DFT results

1. ordered YCuSnSe<sub>2.5</sub>S<sub>0.5</sub> [P1]: r²SCAN (remark: doubtful: the cells may differ in a second way, such as a distortion that only some of them made, so their differences needn't come from the stated change) mixing enthalpy with respect to Ama2 YCuSnS<sub>3</sub> and Ama2 YCuSnSe<sub>3</sub> 1.072 meV atom⁻¹